Calculated properties

compound  case  method  remark  solute segregation energy, referenced to a substitutional site in bulk NiAl (negative values favour segregation) [eV]
Cu on the Ni sublattice at the Σ9 (221)[1-10] symmetric tilt GB of CsCl-ordered NiAl  substitutional at the most compressed Ni site, one solute per 0.74 nm²  DFT (r2SCAN)  not checked against measurements  -0.36